| Compound | System | Method | Remark | C_Q (e²qQ/h) of ¹⁷O [MHz] |
|---|---|---|---|---|
| amorphous InGaZnO4 | O atom (bonded to 2 Ga and 2 Zn at 1.83 to 2.38 Å), defect-free, quenched sample 6 | r2SCAN with semicore states | such values missed their lab check; a learned potential made the glass | -4.27 |